DFT results

- trigonal SrCaPCl [P3m1]: r2SCAN formation enthalpy -1.9 eV/atom
- rhombohedral Ge₅SSe₃Te [R3m]: PBEsol (remark: doubtful: it relaxed to a cell whose proportions differ from the given one's by over 8%) formation enthalpy -0.2 eV/atom
- tetragonal ZrCo₂Si₂ [I4/mmm]: RPA@r2SCAN formation enthalpy -0.7 eV/atom
- WB2 [Pmmn]: PBEsol formation enthalpy -0.4 eV/atom
- tetragonal Hf₅Cu [P4/mmm]: MACE-MPA-0 (machine-learned potential) formation enthalpy 0.0 eV/atom
- monoclinic Ac₄N₂O₂BrCl [Cm]: LDA (remark: doubtful: it includes the strain energy of another functional's geometry) formation enthalpy -2.6 eV/atom
- trigonal SrCuO₆I [P312]: SevenNet-0+D3(BJ) (machine-learned potential) formation enthalpy -1.2 eV/atom
- orthorhombic NbMo₅ [Cmmm]: HSE06 formation enthalpy -0.1 eV/atom
- monoclinic HfZr₂GeO₈ [P2/m]: HSE06 formation enthalpy -3.1 eV/atom
- tetragonal YPd₂B₂C [I4/mmm]: MS2 formation enthalpy -0.5 eV/atom
- tetragonal Y₂ZnNiB₂N₂ [P4̄m2]: WC (remark: doubtful: it includes the strain energy of another functional's geometry) formation enthalpy -1.1 eV/atom
- orthorhombic TiGeO₄ [Cmmm]: r2SCAN formation enthalpy -2.6 eV/atom
- cubic ZrAuZn₂ [F4̄3m]: vdW-DF3-opt1 formation enthalpy -0.4 eV/atom
- monoclinic ScHfZr₃ [Cm]: PET-OMAD-S (machine-learned potential) formation enthalpy 0.0 eV/atom
- tetragonal VHfCN [P4/nmm]: HSE06 (remark: doubtful: it includes the strain energy of another functional's geometry) formation enthalpy -1.1 eV/atom
- tetragonal Cs₂K₂OBr₂ [I4/mmm]: PBEsol formation enthalpy -1.6 eV/atom